Crystal	Symmetry	Functional	Incompressibility [GPa]
cesium silver titanium telluride Cs2Ag2TiTe4	P4_2/mcm	GGA-PBEsol	22